{"compound": "Na2MgHf2Te6", "space_group": "C2/m, monoclinic", "method": "r²SCAN+rVV10", "mean atoms-in-molecules (AIM) charge on Na [e]": 0.85, "mean atoms-in-molecules (AIM) charge on Mg [e]": 1.65, "mean atoms-in-molecules (AIM) charge on Hf [e]": 1.90, "mean atoms-in-molecules (AIM) charge on Te [e]": -1.19}
{"compound": "Ba2Ag5Zn5", "space_group": "Pmmm, orthorhombic", "method": "r2SCAN", "mean atoms-in-molecules (AIM) charge on Ba [e]": 1.21, "mean atoms-in-molecules (AIM) charge on Ag [e]": -0.43, "mean atoms-in-molecules (AIM) charge on Zn [e]": -0.06}